First-principles data

We ran r²SCAN+rVV10 on rhombohedral CrMn₂Te₆Ti (R3) and found that its plasma frequency is 1.93 eV, its rms Fermi velocity is 3.27 ×10⁵ m/s, its resistivity times mean free path is 46.3 ×10⁻¹⁶ Ω m², its lowest plasma frequency is 1.71 eV, its highest plasma frequency is 2.31 eV and its resistivity times mean free path along best axis is 35.2 ×10⁻¹⁶ Ω m². We ran r²SCAN+rVV10 on monoclinic C₁₃H₁₃N (P2₁) and found that its electron mass (along b) is 11 m_e and its electron mass (at 3° from the normal to the bc plane) is 15 m_e.